crystal  system  functional  remark  isotropic ²⁹Si hyperfine coupling a [MHz]  axial ²⁹Si hyperfine coupling b (A∥ = a + 2b) [MHz]
Si  (N_{Si} + Au_{Si}) complex, charge 0, spin 1, about C3v symmetry, nucleus: Si with 4 Si at 2.35 to 2.36 Å, 5.92 Å from the atom with the most spin, mean of 6 alike  r²SCAN on HSE06 geometries  the ground state is unsure; the isotropic part lacks core polarization  -13.4  -2.24